Simulation summary

Task: estimate the vdW-DF2 result for MeCHO adsorbed on bare W(110) (coverage 0.88 × 10¹⁴ cm⁻², molecular state).
Answer: minimum O-W distance between adsorbate O and surface W 2.11 angstrom

Task: estimate the B2GP-PLYP-D3(BJ)//ωB97X-D3(BJ) result for gaseous Rh(OH)⁻ (doublet, anion of: hydroxorhodium) (remark: a ground state's spin is unsure).
Answer: E_elec(S = 3/2) − E_elec(S = 1/2) -0.02 eV

Q: What does ωB97X-D3(BJ) give for gaseous GaMe2(CH2SiMe3)⁻ (doublet, anion of: dimethyl(trimethylsilylmethyl)gallium) (remark: the ion is at best metastable)?
A: The minimum center–ligand bond length r(Ga–C) is 2.036 angstrom, the longest center-to-ligand Ga–C distance is 2.055 angstrom, the minimum C-Ga-C angle is 109 degrees and the largest carbon–gallium–carbon bond angle is 114 degrees.

Task: estimate the rev-vdW-DF2 result for the band of the wag of AsH2 bonded to Ge (one mode per cell) at the reacting site after the step AsH3(g) → AsH2* + H* (at the two atoms of one dimer (bare Ge and bare Ge)) on otherwise H-terminated Si(001)-2×1 (cell area 2.4 nm²) (remark: the product may have lower forms).
Answer: ω_harm 567 cm-1

Q: What does r²SCAN+rVV10 give for wurtzite GaN with 33.3% Y on the cation sublattice ((0001) film, biaxial strain ε = -1%, one Ga32Y16N48 quasirandom cell, lowest-lying unconstrained +P to −P path found, 48 f.u.) (remark: not checked against measurements)?
A: The activation barrier for ferroelectric switching is 52.3 meV per formula unit.

Task: estimate the RPBE on r²SCAN geometries result for Rh on Ru's site in amorphous Ru80P20 (mean over sites) (remark: the same calculation in r2SCAN missed its lab check; a learned potential made the glass; sites were chosen for an easy hop of the host's atom).
Answer: ΔQ relative to Ru self-diffusion (ΔEm − Eb, vacancy mechanism, Eb > 0 for attraction) -0.18 eV

Task: estimate the harmonic transition-state theory on RPBE//rev-vdW-DF2 result for the surface reaction Si2H6(ads) + Cl(ads) → SiH3SiH2(ads) + HCl(ads) on Mo(110) bearing 8.9 preadsorbed Cl per nm² (surface cell area 1.12 nm²) (remark: an adsorbed state may be short-lived; the layer rearranges into a higher form than its reference, and a lower one may exist; only an estimate, as no saddle converged).
Answer: log10 k_fwd (s⁻¹ per site, unit coverages) at 200 °C -12.3, log10 k_fwd (s⁻¹ per site, unit coverages) at 300 °C -8.1, log10 k_fwd (s⁻¹ per site, unit coverages) at 400 °C -5.2 and 300 °C reverse rate constant per site at unit coverages, log10(k/s⁻¹) -3.4

Q: What does DD-r²SCAN give for a C dopant on an O site complexed with an O vacancy in α-Al2O3 (R-3c) (charge-state-specific ground-state geometry) (remark: the supercell may bias an open shell's anisotropy; not checked against measurements)?
A: The dΔE_f/dε for (001) in-plane biaxial strain (positive in tension), q = +1, εF = 0 at the VBM is -187 meV/%, the lowest slope of formation energy vs. tensile strain among defect orientations, uniaxial stress along [100], charge +1, Fermi level at the valence band maximum is -105 meV/% and the maximum strain derivative of the defect formation energy over orientations, uniaxial tension along [100], charge state +1, Fermi level at the VBM is -31 meV/%.

Task: estimate the HSE06 result for a C dopant on an O site in MgO (charge +3, spin 1/2, about Cs symmetry, nucleus: Mg with 5 O at 1.96 to 2.15 Å and 1 C at 2.19 Å, 2.19 Å from the atom with the most spin, mean of 2 alike) (remark: this charge is never the stable one).
Answer: local spin population from Voronoi analysis 0.012 electrons, atomic p spin population ρp (PAW sphere) 0.002 electrons and integrated d spin density inside the atomic PAW sphere 0.002 electrons

Task: estimate the a collision-limit estimate on PBE0-D3(BJ) result for the gas-phase reaction SeEtCl → SeCl + Et (remark: not checked against measurements).
Answer: log10 of an upper bound on the high-pressure rate constant in s⁻¹ at 200 °C -9.2, log10 of an upper bound on the high-pressure rate constant in s⁻¹ at 300 °C -4.3 and log10 of an upper bound on the high-pressure rate constant in s⁻¹ at 400 °C -1.0

Task: estimate the HSE06//r²SCAN+rVV10 result for the reaction 1/2 O2(g) → O(surface) on 4H-SiC(0001), with one H on each top Si atom, after adsorbing 24.4 O per nm² (0.98 nm² surface cell) (remark: r2SCAN+rVV10 missed its lab check on metals; a rebuilt layer, which a real surface needn't reach; on the hexagonally stacked one of this polytype's two terraces).
Answer: average reaction energy from zero to this coverage -3.56 eV and ΔEr averaged over the coverage interval starting at 12.2 nm⁻² and ending at this coverage -2.85 eV

Task: estimate the rev-vdW-DF2//r²SCAN+rVV10 result for the reaction [CH3S]* + Ru(tmm)(CO)3 → [CH3S]Ru(tmm)(CO)2* + CO (Ru(tmm)(CO)3 = tricarbonyl(trimethylenemethane)ruthenium) at a full inhibitor layer of methanethiol (bound by MeSH → CH3S* + ½ H2; 6.2 per nm²) on bare TiN(100) (1.78 nm² cell) (remark: not checked against measurements; its electronic state is in doubt).
Answer: reaction energy with the products still adsorbed, referenced to the separated reactants 1.18 eV

Task: estimate the PBEsol result for randomly located tungsten vacancy defects (V_W) in WSi2 (I4/mmm) (37% of W sites, equivalent to 12.2 per 100 total lattice sites) (remark: many defects may have changed form on relaxing; a cell changed shape, which a film might not allow).
Answer: typical nearest-neighbour W–W separation 3.11 angstrom, typical interatomic distance from tungsten to the closest silicon atom 2.53 angstrom and typical nearest-neighbour Si–Si separation 2.50 angstrom

Q: What does B3LYP-D4/C-PCM give for aqueous Si–H oxidation of SiF3-H with H2O2 as the oxidant (3 extra explicit H2O, [etchant] = 1 M, multistep oxidation pathway) (remark: this method missed its lab check)?
A: The Gibbs free energy rise ΔG (25 °C, between the two barrier-defining points of ωB97M-V) is 55.7 kJ/mol.

Task: estimate the PBEsol + Landauer transport result for the bcc Mo(110) / C2/m Al8Mo3(010) junction (from bottom to top, interface supercell of 26:2 surface cells, strain no more than 1.5%, close-packed rows 16° off those of the crystal before) (remark: the same calculation in r2SCAN missed its lab check on sharp joins of pure metals; an idealized interface; sensitive to the cell, as the crystal has few channels).
Answer: RA 47.7 fΩ m², average reflection probability R for electrons incident from the lower Mo side 98.8 %, R̄ (incident from the upper Al8Mo3) 40.3 % and area-normalised Landauer conductance, G/A 0.01460 ×10¹⁵ S/m²

Task: estimate the DLPNO-CCSD(T)/CBS//B3LYP-D4 plus ωB97M-V/SMD solvation with no outer waters result for the aqueous ligand substitution [VO(OH)3] + C6H6O2 → [VO(C6H5O2)(OH)2] + H2O (ligand, in any protonation state: catecholate) (remark: not checked against measurements, and ωB97M-V/SMD's mean absolute error on binding constants is 8.1 log units; a large T1 diagnostic).
Answer: log K at 25 °C 0.1

Task: estimate the HSE06 ΔSCF on r²SCAN+rVV10 geometries result for a surface Zn atom (bonded to 4 O; 1.3 Å below the adsorbate-free surface's top heavy atom; one of 2 alike) beside reacted HBr (split into Br (on Zn) and H (on O)) on hydroxylated wurtzite ZnO(0001), with 5.6 bridging OH per nm² (coverage 0.92 per nm²) (remark: its lab check passed, but had no case like this; the slab has an unscreened polarization field; the slab's own field lowers the top's lines by roughly 0.2 eV against the substrate's; other products may be lower).
Answer: EB(Zn 2p3/2) − EB(substrate Zn 2p3/2) 0.56 eV

Q: What does r²SCAN-D4/SMD//B3LYP-D4 give for the rupture of the Si–N linkage of Si(NHSiH3)2(NH2)–NH2 (a molecular model of silicon nitride) by HF and H3O⁺ acting together in water (associative reaction path, 1 M etchant as a preformed complex, 3 added explicit waters) (remark: this method missed its lab check; the change with temperature is unreliable; rough, as its top isn't a saddle; ωB97M-V's Si-N barriers are far below those from measured etch rates)?
A: The common logarithm of the transition-state theory (TST) rate per bond per second with 1 molar pre-associated etchant at 80 °C is 6.8.

Task: estimate the harmonic transition-state theory on rev-vdW-DF2 result for CH3CO* → CH2CO* + H* on Co(0001) (remark: this method missed its lab check on barriers).
Answer: lg(k_fwd/s⁻¹) at 200 °C 6.6, lg(k_fwd/s⁻¹) at 300 °C 7.7, lg(k_fwd/s⁻¹) at 400 °C 8.4 and 300 °C reverse rate constant per site at unit coverages, log10(k/s⁻¹) 8.1

Task: estimate the harmonic transition-state theory on r²SCAN+rVV10//rev-vdW-DF2 result for the reaction AlHCl2* → AlHCl* + Cl* on Rh(111) (remark: the same calculation in rev-vdW-DF2 missed its lab check on barriers; a bond is so stretched that an adsorbate may be little more than its pieces; the slab's lower magnetic state isn't used).
Answer: 300 °C reverse rate constant per site at unit coverages, log10(k/s⁻¹) 9.2

Task: estimate the HSE06 on r²SCAN+rVV10 geometries result for polar orthorhombic (Pca21) ZrO2 with Ca on 3.12% of the cation sites and compensating vacancies on 1.56% of the O sites ((111) film, biaxial strain ε = -1%, one Zr31CaO63 quasirandom cell, lowest-lying unconstrained +P to −P path found, 32 f.u.) (remark: not checked against measurements).
Answer: activation barrier for ferroelectric switching 26.3 meV per formula unit

Q: What does PBEsol give for the Cu adatom on Al-terminated θ-CuAl2(110) (terminating atoms displaced, lowest energy found at the periodicity of the truncated bulk) (remark: the same calculation in r2SCAN missed its lab check on pure metals' adatoms)?
A: The barrier height for migration along the [1-11] direction is 0.60 eV, the sum of formation and migration energies for diffusion along [1-11], stoichiometric composition at 300 °C is 1.13 eV, the energy barrier to migration at right angles to [1-11] is 0.68 eV, the sum of formation and migration energies for diffusion across [1-11], stoichiometric composition at 300 °C is 1.21 eV and the Em across [1-11] (from the lowest metastable state on the path) is 0.64 eV.

Task: estimate the r²SCAN+rVV10 result for a 4-atom In cluster on monolayer MoS2 (lowest flat-lying form).
Answer: d_min(In-In) in the cluster 2.99 angstrom, shortest distance to a surface S atom 2.73 angstrom, sum of the Bader charges of the cluster atoms 0.84 e, Hirshfeld-partitioned net spin moment on the supported cluster 0.0 μ_B and cluster–support adhesion energy, E_adh (gas-phase cluster fixed in the adsorbed geometry as reference, positive for binding) 2.10 eV

Task: estimate the transition-state theory on r²SCAN+rVV10 result for the reaction O-SiHCl2* + H2O → O-SiHCl(OH)* + HCl (co-reactant's ligand exchange; following O-H* + SiHCl3 → O-SiHCl2* + HCl; the grafted Si is bonded to one O of the surface) on amorphous SiO2 with 4.1×10¹⁴ OH/cm² (1.45 nm² surface cell) (remark: this method missed its lab check on barriers; one patch of a glass that a learned potential made).
Answer: log10 of the reaction rate per free site in s⁻¹ from the gas at 1 Torr and 100 °C 0.4, log10 of the reaction rate per free site in s⁻¹ from the gas at 1 Torr and 200 °C 0.6, log10 of the reaction rate per free site in s⁻¹ from the gas at 1 Torr and 300 °C 0.7, log10 of the reaction rate per free site in s⁻¹ from the gas at 1 Torr and 400 °C 0.7, lg(k/s⁻¹), adsorbed state → TS, at 100 °C 3.9 and lg(k/s⁻¹), adsorbed state → TS, at 200 °C 5.4

Task: estimate the ωB97M-V//ωB97X-D3(BJ) result for the gas-phase dissociation iPr⁺ → CMe2 + H⁺ (parent molecule: isopropyl radical) (remark: not checked against measurements; a ground state's spin is unsure).
Answer: energy change on dissociation at 0 K 10.51 eV

Q: What does ωB97X-D3(BJ) give for the reactant complex of the gas-phase silylation CoCl2 + SiH4 → Co(SiH3)Cl + HCl (quartet)?
A: The Co-Cl internuclear distance for the bond broken in going from reactants to products is 2.15 angstrom, the Co-Cl MBO (bond broken on reaction) is 0.99, the H-Si internuclear distance for the bond broken in going from reactants to products is 1.51 angstrom, the H-Si MBO (bond broken on reaction) is 0.78, the r_Co–Si (bond formed during the reaction) is 2.56 angstrom and the MBO(Co–Si) for the bond formed during the reaction is 0.32.

Q: What does ωB97M-V/SMD//B3LYP-D4 give for the intermediate in the aqueous cleavage of the Ga-P bond of Ga(OH)2(H2O)-PH2 (a cluster model of GaP) by acid hydrolysis with H3O⁺ (no further explicit waters, etchant at 1 mol/L, hydrolysis; at this point: with the bond whole and no new group other than water on the metal)?
A: The Ga-P Wiberg bond order (bond to the leaving group) is 0.69, the charge of the central Ga in Knizia's intrinsic atomic orbital scheme is 1.26 e and the IAO charge on the leaving P is 0.32 e.

Q: What does scalar-relativistic CCSD(T) give for an isolated Ca⁰–Ru⁰ atom pair (ΔE = E_pair − ΣE_atom, lowest electronic state identified) (remark: not checked against measurements)?
A: The pair potential V(r) at r = 1.3 Å is 25.10 eV, the pair potential V(r) at r = 1.4 Å is 14.57 eV, the pair potential V(r) at r = 1.5 Å is 8.015 eV, the pair potential V(r) at r = 1.6 Å is 4.119 eV and the pair potential V(r) at r = 1.8 Å is 0.943 eV.

Q: What does r²SCAN+rVV10 give for the reaction Ru(EtCp)(NC4H4) → C11H12NRu* + H* (by C-H scission; Ru(EtCp)(NC4H4) = (ethylcyclopentadienyl)(pyrrolyl)ruthenium) at a full inhibitor layer of aniline (bound by aniline → C6H6N* + ½ H2; 1.9 per nm²) on bare Ru(0001) (1.57 nm² cell) (remark: not checked against measurements; a spectator ligand has slipped on or left its metal; the inhibitors move aside, over an unknown barrier)?
A: The transition-state energy relative to the separated reactants is -1.05 eV, the ΔE‡ (from the adsorbed state) is 0.73 eV and the change in transition-state energy on inhibition, inhibited minus uninhibited, most favourable site on each surface is 2.40 eV.

Q: What does ωB97M-V/C-PCM//B3LYP-D4 with no outer waters give for the aqueous equilibrium [In(C2H8N2)(H2O)4]³⁺ + C2H8N2 ⇌ [In(C2H8N2)2(H2O)2]³⁺ + 2 H2O (ligand, in any protonation state: ethylenediamine) (remark: the same calculation in ωB97M-V/SMD missed its lab check)?
A: The common logarithm of the equilibrium binding constant at 25 °C is 19.7.

Q: What does r²SCAN+rVV10 give for Mg-Ta codoped zincblende AlN with 33.3% and 16.7% of the cations replaced, respectively (fully relaxed Al24Mg16Ta8N48 supercell, one special quasi-random structure)?
A: The average Bader charge of Al is 2.48 e, the average Bader charge of Ta is 2.44 e, the average Bader charge of Mg is 1.69 e and the average Bader charge of N is -2.21 e.

Task: estimate the PBEsol on HSE06 geometries result for the Au interstitial in beta-Si3N4 (charge -2, spin 1/2, about Cs symmetry, nucleus: N with 4 Si at 1.76 to 2.05 Å, 1.88 Å from the atom with the most spin) (remark: this charge is never the stable one).
Answer: ¹⁴N isotropic hyperfine coupling constant 30.1 MHz, ¹⁴N anisotropic hyperfine constant b (A∥ = a + 2b) 6.53 MHz, ¹⁴N NQCC -0.80 MHz and local spin population from Voronoi analysis 0.127 electrons